Computed values

r2SCAN+rVV10 predicts that LiIn4P3Te2 (001) (space group I-4m2) has an ionization potential (IP) of 4.1 eV.
r2SCAN+rVV10 gives HfGe4S6 (11-20) (space group R3c) an ionization potential (IP) of 5.5 eV.
r²SCAN gives SmBiO3 (0001) (space group R-3) (remark: 4f levels left out) an ionization potential (IP) of 4.0 eV.
r²SCAN gives CuHg2AlTe4 (001) (space group I-42m) an ionization potential (IP) of 5.0 eV.
r²SCAN gives NaMo2O4 (001) (space group P-1) an ionization potential (IP) of 1.3 eV.
r²SCAN gives the (001) surface of K2HgZn2SiTe6 (space group C2/c) an ionization potential (IP) of 4.7 eV.
r²SCAN predicts that the (10-1) surface of K2ZnGeS4 (space group C2/c) has an ionization potential (IP) of 4.9 eV.
r²SCAN predicts that Ga2Al3P3Se3 (010) (space group Pmc21) has an ionization potential (IP) of 6.0 eV.
r²SCAN gives Na4Sr(CN2)3 (100) (space group Im-3m) an ionization potential (IP) of 3.5 eV.
r2SCAN+U predicts that GeWO4 (201) (space group P213) has an ionization potential (IP) of 7.0 eV.
r²SCAN gives AgIn(SeO4)2 (001) (space group C2/m) an ionization potential (IP) of 6.1 eV.
r²SCAN predicts that Ga2Ti2O7 (001) (space group C2/m) has an ionization potential (IP) of 7.7 eV.
r²SCAN predicts that HgZn2Te3 (010) (space group Cc) has an ionization potential (IP) of 5.3 eV.
r²SCAN gives NaBa4Ge2ON5 (111) (space group P-1) an ionization potential (IP) of 2.2 eV.
r2SCAN+rVV10 predicts that SrCd2Sb2 (001) (space group Pnma) has an ionization potential (IP) of 4.6 eV.
r2SCAN+rVV10 gives CaSnTe2 (31-1) (space group C2/m) an ionization potential (IP) of 4.5 eV.
r²SCAN predicts that In3AsP2 (100) (space group Imm2) has an ionization potential (IP) of 5.3 eV.
r2SCAN+U predicts that LiNiPO4 (001) (space group Imma) has an ionization potential (IP) of 7.3 eV.
r²SCAN gives the (001) surface of ScAlO3 (space group Pnma) an ionization potential (IP) of 6.7 eV.
r2SCAN+U gives CsNi2CoO6 (001) (space group Cmcm) (no spin) an ionization potential (IP) of 3.2 eV.
r²SCAN predicts that Ba3Mg2As2F4 (105) (space group I4/mmm) has an ionization potential (IP) of 3.5 eV.
r²SCAN predicts that the (10-10) surface of Mg2Mn2Al4Mo3O16 (space group P63mc) has an ionization potential (IP) of 4.2 eV.
r²SCAN predicts that Al6WO12 (0001) (space group R-3) has an ionization potential (IP) of 7.1 eV.
r2SCAN+rVV10 gives tetragonal β-Bi2O3 (101) an ionization potential (IP) of 5.0 eV.
r2SCAN+rVV10 gives the (0001) surface of CaSb2Te4 (space group R-3m) an ionization potential (IP) of 5.3 eV.
r²SCAN predicts that Be2GeO4 (110) (space group I-42d) has an ionization potential (IP) of 8.8 eV.
r²SCAN gives Ba3GaTe4I (112) (space group I4/mcm) an ionization potential (IP) of 5.4 eV.
r2SCAN+U gives WO3 (010) (space group Cc) an ionization potential (IP) of 8.9 eV.
r²SCAN predicts that the (0001) surface of KBeSb (space group P63/mmc) has an ionization potential (IP) of 0.9 eV.
r²SCAN predicts that the (0001) surface of CaZrO3 (space group R-3) has an ionization potential (IP) of 4.4 eV.
r²SCAN gives the (110) surface of MgGa2O4 (space group P4122) an ionization potential (IP) of 6.6 eV.
r²SCAN gives PbLaBi3Nb2O11Te (001) (space group P21) an ionization potential (IP) of 3.1 eV.